DFT results

With GFN1-xTB (tight binding), we obtain for Ag7Cu in I4/mmm a lowest zone-centre optic mode frequency (negative when imaginary) of 66.07 cm-1.

Calculations on Nb7Ru in I4/mmm with r2SCAN+SOC yield an enthalpy of formation of -0.1 eV atom⁻¹.

Calculations on HgB2GeO6 in R-3 with r2SCAN yield an average electron effective mass of 0.48 m_e.

Calculations on HAlSeO5 in C2/c with HSE06 yield a calculated E_g^dir of 5.536 eV.

With r2SCAN+rVV10, we obtain for α-SnSe in Pnma (uniaxially strained by -0.75% along [001]) a first-shell Se bond distance (max.) of 2.779 Å and a ⟨ε_⊥⟩ of 0.216 %.

Calculations on V4Fe4Zn3Cu in I4mm with r2SCAN (remark: doubtful) yield a volume of 12 Å3/atom.

Calculations on Ta5Cr3 in P4/mmm with HSE06 yield a lowest zone-centre optic mode frequency (negative when imaginary) of -65.76 cm-1.

With r2SCAN, we obtain for Mn4C3O in R-3m a volume of 9 Å3/atom.

Calculations on BaGeTeO6 in P-6c2 with PBEsol yield a calculated E_g^dir of 3.331 eV.

With vdW-DF2, we obtain for Sn3C4Si3 in Imm2 a DOS within ~0.2 eV of E_F of 0.216 states/eV per atom.

With PBEsol, we obtain for Ta6V6PdPt3 in R3 an enthalpy of formation of -0.4 eV atom⁻¹.

Calculations on PdTe in Fm-3m with r2SCAN yield a bulk modulus of 103 GPa.

Calculations on InAl4P2As3 in I-4m2 with optB86b-vdW yield an enthalpy of formation of -0.5 eV atom⁻¹.

With PBEsol, we obtain for selenospinel CuRh2Se4 ((100) plane strained biaxially by -2.25%) a volume of 19 Å3/atom.

Calculations on C4H11NO2S in Pmn2_1 (shear strain of +2.25% between the [100] and [001] directions) with HSE06+D3 yield a calculated E_g^dir of 8.095 eV, a directional harmonic mean hole mass ⟨1/m_h*⟩⁻¹ of 1.464 m_e, an E_strained − E_unstrained of 0.211 meV atom⁻¹ and a shear stress component of 0.352 GPa.

With r2SCAN, we obtain for RuAgCu2 in P2/m ((001) plane strained biaxially by +2.4%) a cell length a of 4.815 Å, a unit cell dimension b of 2.607 Å, a length of lattice vector c of 4.875 Å, a ρ of 9.939 g cm⁻³, a mean nearest-neighbour distance of 2.607 Å and a distance from copper to the closest atom in its first coordination shell of 2.607 Å.

With HSE06, we obtain for HfRuIn5 in P4/mmm a bulk modulus of 97 GPa.

Calculations on Eu2NiCuAs2 in P-6m2 with HSE06 yield a DOS within ~0.2 eV of E_F of 0.269 states/eV per atom, a spin polarization near E_F of 29.35 % and a maximum local spin moment of 6.941 Bohr magnetons.

With r2SCAN, we obtain for Mn6AlGa in P-4m2 (at the lattice parameters of V6AlGa) a mean nearest-neighbour distance of 2.456 Å and an average distance from the Mn site to its first coordination shell of 2.771 Å.

Calculations on skutterudite LaOs4As12 with PET-OMAD-S (machine-learned potential) yield a volume of 18 Å3/atom.

With HSE06, we obtain for Co2Cu5Ni5 in C2/m a net spin moment of 0.7 μB/atom.

Calculations on TiRuAl2 in F-43m ((111) plane strained biaxially by +0.75%) with GLLB-SC yield a directional harmonic mean hole mass ⟨1/m_h*⟩⁻¹ of 0.621 m_e.

With r2SCAN, we obtain for TiNbF6 in Fm-3m a volume of 16 Å3/atom.

Calculations on zincblende ZnS in F-43m with PET-OMAD-S (machine-learned potential) yield a total energy with respect to the P63mc structure of -0.51 meV atom⁻¹.